Computed values

* Si(100)-(2×1), with one NH2 and one H on each dimer, and every NH2 on the same side of the row, cell's unreacted Si-H bonds (3, held in place) around the step N-H* + SiMe3(NMe2) → N-SiMe3* + HNMe2, 1.2 nm² cell: PBEsol Born charges (remark: not checked against measurements; the product may have lower forms; rough, from few k-points) summed infrared intensity of their stretches (after the step, field normal to the surface) 44 km/mol
* a-SiO<sub>2</sub> terminated by OH at an areal density of 4.1 nm⁻², cell's unreacted O-H bonds (3, held in place) around the step O-H* + Si(nPr)(OMe)3 → O-Si(nPr)(OMe)2* + MeOH, 1.5 nm² per periodic cell: PBEsol Born charges (remark: not checked against measurements; one small patch, and a learned potential made the glass; rough, from few k-points) summed infrared intensity of their stretches (before the step, field normal to the surface) 25 km/mol
* Ge(110) slab with H atoms on the remaining surface sites, cell's unreacted Ge-H bonds (9, held in place) around the step GeH3* → GeH* + H2(g) (at two bonded surface atoms (Ge-GeH3 and Ge-H)), 1.4 nm² per periodic cell: PBEsol Born charges (remark: not checked against measurements; the product may have lower forms; rough, from few k-points) summed infrared intensity of their stretches (after the step, field normal to the surface) 98 km/mol